{"compound": "Pt₂Sn₃", "space_group": "P6₃/mmc", "system": "Ga incorporated on the Sn sublattice (Ga_Sn) (10-fold site), 4.17% Ga substitution", "method": "hybrid DFT (HSE06)", "remark": "doubtful: differences from other cells or methods may come from unequal k-meshes, smearings or other settings", "electronic density of states near the Fermi level (within about 0.4 eV) [states/eV per atom]": 0.257}
{"compound": "Co₂SiZn", "space_group": "Fm3̄m", "method": "DFT (r2SCAN)", "electronic density of states near the Fermi level (within about 0.4 eV) [states/eV per atom]": 0.570}